First-principles data

rev-vdW-DF2//r2SCAN+rVV10 run on bare Ru(0001), reaction [C4H11O3P]* + Ru(tmm)(CO)3 → [C4H11O3P]Ru(tmm)(CO)2* + CO (Ru(tmm)(CO)3 = tricarbonyl(trimethylenemethane)ruthenium) at a full inhibitor layer of butylphosphonic acid (bound by BuPO3H2 → PC4H10O3* + ½ H2; 5.7 per nm²), less one molecule per cell,, 1.57 nm² cell (remark: not checked against measurements; from a constrained structure, not a true saddle; the reference layer relaxed to a lower form) finished: transition-state energy (relative to the separated reactants) = 3.89 eV, activation barrier (from the adsorbed state) = 4.25 eV
rev-vdW-DF2//r2SCAN+rVV10 run on bare W(110), reaction Hf(NMe2)4 → Hf(NMe2)3* + NMe2* (Hf(NMe2)4 = tetrakis(dimethylamido)hafnium) at a full inhibitor layer of hexanethiol (bound by HexSH → C6H13S* + ½ H2; 6.1 per nm²), less one molecule per cell,, 1.48 nm² cell (remark: not checked against measurements; from a constrained structure, not a true saddle; the reference layer relaxed to a lower form) finished: transition-state energy (relative to the separated reactants) = 6.71 eV, activation barrier (from the adsorbed state) = 7.38 eV, shift of the transition-state energy by the inhibitor (inhibited less uninhibited surface, each at its best site) = 9.71 eV
optB88-vdW//r2SCAN+rVV10 run on amorphous SiO2 surface with an OH density of 4.1 nm⁻², reaction O-H* + Ta(NMe2)5 → O-Ta(NMe2)4* + HNMe2 (Ta(NMe2)5 = pentakis(dimethylamido)tantalum) at a full inhibitor layer of acetic acid (bound by AcOH + OH* → C2H3O2* + H2O; 3.4 per nm²), less one molecule per cell,, lateral cell area: 1.45 nm² (remark: not checked against measurements; from a constrained structure, not a true saddle; one patch of a glass that a learned potential made; the slab has a lower form) finished: transition-state energy (relative to the separated reactants) = -0.90 eV, activation barrier (from the adsorbed state) = 0.23 eV, shift of the transition-state energy by the inhibitor (inhibited less uninhibited surface, each at its best site) = 0.56 eV
r2SCAN on r2SCAN+rVV10 geometries run on amorphous SiC:H with a hydrogen content of 42 at.% (simulation cell Si40C44H60), reaction Si-CH3 + HF → Si-F + CH4 of one molecule with one Si-CH3 bond, at one 1.89 Å bond picked for a low product, with the attacked Si bonded to 4 C, and the leaving C to 3 H and 1 Si at angles of 104°, 109° and 122° to the bond (remark: barely checked against measurements; the glass is a bond-switching model; probably about 0.2 eV too low, to judge by coupled cluster on molecules) finished: transition-state energy (relative to the free gas and the empty glass) = 1.58 eV, activation barrier (from the molecule's lowest state beside the bond) = 1.89 eV
rev-vdW-DF2//r2SCAN+rVV10 run on non-crystalline Si3N4 with 4.3 surface NH2 and 4.3 surface NH per square nanometer, reaction N-H* + Hf(MeCp)2Me(OMe) → N-Hf(MeCp)2Me* + MeOH (Hf(MeCp)2Me(OMe) = methoxo(methyl)bis(methylcyclopentadienyl)hafnium) at a full inhibitor layer of acetylacetone (enol) (bound by Hacac + NH2* → C5H7O2* + NH3; 3.4 per nm²), lateral cell area: 1.16 nm² (remark: not checked against measurements; from a constrained structure, not a true saddle; its edge-sharing tetrahedra may be unusually reactive; one patch of a glass that a learned potential made; the slab has a lower form) finished: transition-state energy (relative to the separated reactants) = 7.92 eV, activation barrier (from the adsorbed state) = 8.64 eV, shift of the transition-state energy by the inhibitor (inhibited less uninhibited surface, each at its best site) = 7.84 eV
rev-vdW-DF2//r2SCAN+rVV10 run on amorphous Al2O3 surface with an OH density of 7.2 nm⁻², reaction WF6 → WF5* + F* at a full inhibitor layer of aniline (bound by aniline + OH* → C6H6N* + H2O; 4.5 per nm²), less one molecule per cell,, lateral cell area: 1.11 nm² (remark: not checked against measurements; an unconfirmed saddle; one patch of a glass that a learned potential made; the slab has a lower form) finished: transition-state energy (relative to the separated reactants) = 1.20 eV, activation barrier (from the adsorbed state) = 1.72 eV, shift of the transition-state energy by the inhibitor (inhibited less uninhibited surface, each at its best site) = 2.29 eV
HSE06-D3(BJ)//r2SCAN+rVV10 run on amorphous HfO2 surface with an OH density of 6.7 nm⁻², reaction [C4H9S]* + Hf(NMe2)4 → NMe2* + [C4H9S]Hf(NMe2)3 (Hf(NMe2)4 = tetrakis(dimethylamido)hafnium) at a full inhibitor layer of butanethiol (bound by BuSH + OH* → C4H9S* + H2O; 3.3 per nm²), less one molecule per cell,, lateral cell area: 1.19 nm² (remark: not checked against measurements; from a constrained structure, not a true saddle; one patch of a glass that a learned potential made; the products lie above the transition state; the top may be a constrained point on the way into the layer) finished: transition-state energy (relative to the separated reactants) = -0.43 eV
r2SCAN+rVV10 run on clean Mo(110) surface, reaction [C4H9S]* + Hf(NMe2)4 → NMe2* + [C4H9S]Hf(NMe2)3 (Hf(NMe2)4 = tetrakis(dimethylamido)hafnium) at a full inhibitor layer of butanethiol (bound by BuSH → C4H9S* + ½ H2; 5.9 per nm²), lateral cell area: 1.54 nm² (remark: not checked against measurements; an inhibitor lifts off the surface, over an unknown barrier; from a constrained structure, not a true saddle) finished: transition-state energy (relative to the separated reactants) = 6.18 eV, activation barrier (from the adsorbed state) = 6.80 eV
r2SCAN+rVV10 run on bare TiN(100) slab, reaction [C2H3O2]* + Ru(tmm)(CO)3 → [C2H3O2]Ru(tmm)(CO)2* + CO (Ru(tmm)(CO)3 = tricarbonyl(trimethylenemethane)ruthenium) at a full inhibitor layer of acetic acid (bound by AcOH → C2H3O2* + ½ H2; 5.6 per nm²), lateral cell area: 1.78 nm² (remark: not checked against measurements; from a constrained structure, not a true saddle) finished: transition-state energy (relative to the separated reactants) = 3.58 eV, activation barrier (from the adsorbed state) = 4.07 eV
optB88-vdW//r2SCAN+rVV10 run on clean Cu(111) surface, reaction Ru(dmbd)(CO)3 → Ru(dmbd)(CO)2* + CO* (Ru(dmbd)(CO)3 = tricarbonyl(2,3-dimethylbutadiene)ruthenium) at a full inhibitor layer of butanethiol (bound by BuSH → C4H9S* + ½ H2; 6.1 per nm²), less one molecule per cell,, lateral cell area: 1.48 nm² (remark: not checked against measurements; a higher saddle may lie on the way; the inhibitors move aside, over an unknown barrier; the top may be a constrained point on the way into the layer) finished: transition-state energy (relative to the separated reactants) = 1.96 eV